HSE06 on r2SCAN geometries gives an In atom (with a share of the trapped electrons; neighbours O at 2.13, 2.26, 2.32, 2.33 and 2.60 Å; nearest metal In at 2.93 Å; 2.01 Å from the defect) at an O vacancy holding one H (charge -1; as H on metal; the missing O was bonded to 2 In, 1 Ga and 1 Zn; nearest metals In at 1.6 Å, In at 2.0 Å, Zn at 2.2 Å, Ga at 3.3 Å and Ga at 3.4 Å) in InGaZnO4 (amorphous) (remark: such values missed their lab check, which had only other elements; a learned potential made the glass; metals trap two of the electrons, and in HSE06 such forms are almost never as stable as charge +1) a ¹¹⁵In quadrupolar coupling constant C_Q of -290 MHz and an electric-field-gradient (EFG) asymmetry η of 0.81.